At the r²SCAN+D3(BJ) level, HS (P4_12_12, no. 92) shows a bulk elastic modulus of 11 GPa. At the r²SCAN+D4 level, Sb (Pm-3m, no. 221) (R-3m before relaxation) shows a bulk elastic modulus of 65 GPa. Measurements on Sb (R-3m) find a bulk modulus of 38.3 GPa (298 K, isothermal).